{"formula": "Mg at the Σ11 (113)[1-10] symmetric tilt grain boundary in fcc Rh", "case": "substituting for Rh, 1.19 solute atoms per nm²", "xc": "r²SCAN", "d_min(Mg-Rh) [Å]": 2.72, "q_Bader(Mg solute) [e]": 1.61, "expansion normal to the boundary relative to the clean boundary [Å]": 0.01}